Formula; Space group; System; Theory; Remark; Result
a-InGaZnO (In:Ga:Zn = 2:1:3); -; "metal with a share of the trapped electrons at an O vacancy holding one H (charge -1; with two electrons trapped on metals)"; r2SCAN ΔSCF; "not checked against measurements; a learned potential made the glass; most sites may ionize in a larger cell; some sites aren't minima in HSE06; some sites include a lasting rearrangement of the glass; most sites are probably less stable than at charge +1"; "scatter (1σ) of the core-level In 3d binding-energy shift (over 27 sites where that is In) 0.27 eV; scatter (1σ) of the core-level Zn 2p binding-energy shift (over 10 sites where that is Zn) 0.31 eV"
β-gallium oxide; -; lithium on the gallium site (LiGa), charge -1, spin 1/2, on the Ga site with 4 O at a mean 1.84 Å, about Cs symmetry, nucleus: O with 2 Ga at 2.01 Å and 1 Li at 2.03 Å, with the most spin; r2SCAN on HSE06 geometries; -; "quadrupole coupling eQVzz/h of ¹⁷O -12.7 MHz; net spin on the atom (in its Voronoi cell) 0.823 electrons"
polar orthorhombic (Pca21) Hf0.5Zr0.5O2 with Ce on 12.5% of the cation sites; -; (111) film at +2% biaxial strain, one quasi-random Hf14Zr14Ce4O64 cell, lowest unconstrained path found for polarization reversal in 32 formula units; DFT-LDA; not checked against measurements; switching barrier 11.1 meV per formula unit
an N vacancy with added O near the interface of Al2O3 on GaN(0001); -; 4.1 Å into the GaN from interface 1, the Ga face, (0001), of GaN against Al2O3; HISS; "one site in one model; shallow levels aren't counted"; stable charge across the gap of GaN 1 e
Al/Mg(0001) (single adatom, B step, triangular microfacet); -; -; transition-state theory on RPBE with r2SCAN+rVV10's prefactor; "the same calculation in r2SCAN+rVV10 missed its lab check on barriers; the adatom is metastable, as it's lower once it enters or rearranges the surface"; "rate per path of hopping along the step's foot (25 °C) 3.4e+08 s⁻¹; rate per path of hopping along the step's foot (100 °C) 2.2e+09 s⁻¹; rate per path of hopping along the step's foot (250 °C) 1.8e+10 s⁻¹; rate per path of hopping along the step's foot (400 °C) 6e+10 s⁻¹"
gas-phase protolysis Rh(EtCp)(chd) + HBr → Rh(chd)Br + EtCpH; -; EtCpH: 1-ethylcyclopentadiene, chd: 1,3-cyclohexadiene; transition-state theory with Eckart tunneling on PBE0-D3(BJ)//ωB97X-D3(BJ); the same calculation in ωB97M-V missed its lab check on rates; "log10 of the rate constant in cm³ molecule⁻¹ s⁻¹ (100 °C, high-pressure limit) -20.7; log10 of the rate constant in cm³ molecule⁻¹ s⁻¹ (200 °C, high-pressure limit) -19.2; log10 of the rate constant in cm³ molecule⁻¹ s⁻¹ (300 °C, high-pressure limit) -18.3; log10 of the rate constant in cm³ molecule⁻¹ s⁻¹ (400 °C, high-pressure limit) -17.6"
shorted PbTiO₃-based FeCAP (P4mm phase, (001) orientation) with Au(001) electrodes; -; TiO₂-terminated bottom, PbO-terminated top, 16 cation monolayers, fcc Au electrodes strained to match the film, abrupt single-domain supercell, polarization pointing toward the top electrode, plane 1 at the interface the polarization points away from; r2SCAN+rVV10; "not checked against measurements; the electrode is strained by up to 5.7%"; "mean cation Bader charge in cation plane 1 2.26 e; mean cation Bader charge in cation plane 2 1.44 e; mean cation Bader charge in cation plane 3 2.31 e; mean cation Bader charge in cation plane 4 1.43 e; mean cation Bader charge in cation plane 5 2.31 e; mean cation Bader charge in cation plane 6 1.43 e"
Mo/o-Hf₀.₅Zr₀.₅O₂/Mo stack in short circuit ((001)-oriented Pca2_1 film, (110)-oriented metal); -; 8 cation planes thick, ordered alloy, bcc Mo strained to fit the film, abrupt single-domain model, polarization counted from cubic fluorite, with Ta in place of all the outermost cations and 1/2 O added for each outermost cation at its top interface, at the bottom electrode; TASK on r2SCAN+rVV10 geometries; "the same calculation in r2SCAN+rVV10 missed its lab check; includes any change in the interface's bonding"; change in the electron barrier on polarization switching (pointing away from the electrode minus toward it) 0.10 eV
hydroxylated MgO(111), with 13.1 bridging OH per nm²; -; band of the O-H stretch of hydrogen-bonded OH bonded to three Mg (3 modes per cell) at the reacting site after the step O-H* + HfCl4 → O-HfCl3* + HCl, 0.9 nm² cell; DFT (PBEsol); "such values missed their lab check in r2SCAN+rVV10; the product may have lower forms"; harmonic wavenumber (intensity-weighted mean) 3550 cm-1
zirconium silicate; I4₁/amd; defect pair of a hydrogen interstitial and fluorine on the oxygen site (Hᵢ–F_O), charge +1, spin 1/2, about C1 symmetry, nucleus: Si with 4 O at 1.60 to 1.73 Å, 3.11 Å from the atom with the most spin; DD-PBE0 on HSE06 geometries; "this charge is never the stable one; the isotropic part lacks core polarization"; "isotropic ²⁹Si hyperfine coupling a -1.49 MHz; axial ²⁹Si hyperfine coupling b (A∥ = a + 2b) -0.35 MHz"
α-cristobalite SiO₂ (101) slab, OCH₃ coverage 4.9 nm⁻²; -; etch step (*O)3Si(OCH3) + HF(g) → (*O)3SiF + CH3OH(g) (HF replacing OCH3), periodic slab with a lateral area of 1.63 nm²; transition-state theory on HSE06-D3(BJ)//r2SCAN+rVV10; r2SCAN+rVV10 missed its lab check on barriers; "log10 of the rate of crossing the barrier in s⁻¹ (from the gas at 1 Torr, per free site, 25 °C) -12.1; log10 of the rate of crossing the barrier in s⁻¹ (from the gas at 1 Torr, per free site, 250 °C) -6.0; log10 of the rate of crossing the barrier in s⁻¹ (from the gas at 1 Torr, per free site, 600 °C) -2.8; log10 of the rate constant of crossing the barrier in s⁻¹ (from the adsorbed state, 25 °C) -8.8; log10 of the rate constant of crossing the barrier in s⁻¹ (from the adsorbed state, 250 °C) 0.1; log10 of the rate constant of crossing the barrier in s⁻¹ (from the adsorbed state, 600 °C) 4.8"
shorted FeCAP made of (001)-oriented Pca21 Hf₀.₅Zr₀.₅O₂ and (111)-oriented, titanium-terminated TiN electrodes; -; 8 cation planes thick, ordered alloy, rock-salt TiN strained to fit the film, abrupt single-domain model, polarization counted from cubic fluorite, with Zr in place of all the outermost cations at its top interface, polarized toward the top interface; TASK on r2SCAN+rVV10 geometries; not checked against measurements; out-of-plane electric field in the film (negative if it opposes the polarization) -3.9 MV/cm
cassiterite (tin dioxide); -; technetium on the tin site (TcSn), net magnetization 1 μB (q = +2), 2 μB (q = +1); HSE06 + one-dimensional multiphonon theory; "other routes probably dominate; depends on where the coupling is taken; such values missed their lab check badly, and real capture can be far faster"; "direct multiphonon capture cross-section at 300 K (electron capture at charge +2) 7.4e-22 cm²; direct multiphonon capture cross-section at 150 K (electron capture at charge +2) 4.5e-22 cm²; direct multiphonon capture cross-section at 450 K (electron capture at charge +2) 2.1e-21 cm²; direct multiphonon capture coefficient at 300 K (electron capture at charge +2) 1.8e-14 cm³/s; activation energy of the capture cross-section near 300 K (electron capture at charge +2) 0.05 eV"
cadmium telluride; -; fluorine on the tellurium site (FTe), net charge +1 e; r2SCAN meta-GGA; such values missed their lab check, which had only other elements; "initial-state Cd 3d binding-energy shift from the perfect crystal (mean over 2 atoms 2.2 Å from the defect's centre) 0.06 eV; initial-state Te 3d binding-energy shift from the perfect crystal (mean over 4 atoms 4.0 Å from the defect's centre) 0.20 eV; initial-state Cd 3d binding-energy shift from the perfect crystal (mean over 2 atoms 4.1 Å from the defect's centre) 0.62 eV; initial-state Te 3d binding-energy shift from the perfect crystal (mean over 2 atoms 4.5 Å from the defect's centre) 0.29 eV; initial-state Cd 3d binding-energy shift from the perfect crystal (mean over 2 atoms 4.7 Å from the defect's centre) 0.16 eV; initial-state Te 3d binding-energy shift from the perfect crystal (mean over 2 atoms 4.8 Å from the defect's centre) 0.35 eV"
zinc oxide; P6₃mc; wurtzite phase, under 4 GPa hydrostatic pressure; DFT (PBEsol); -; "lattice constant a 3.203 Å; lattice constant c 5.171 Å"
O-adsorbed ZrN(100) (θ = 28.6 O/nm², initially adsorbate-free surface); -; removal of one surface atom as Zr(g), lateral cell area of 0.84 nm²; r2SCAN+rVV10; "not checked against measurements; a rebuilt layer, which a real surface needn't reach; an upper bound; its electronic state is in doubt; the slab may be too thin"; removal energy (at the easiest site found, with any ligands taken from the surface) 15.00 eV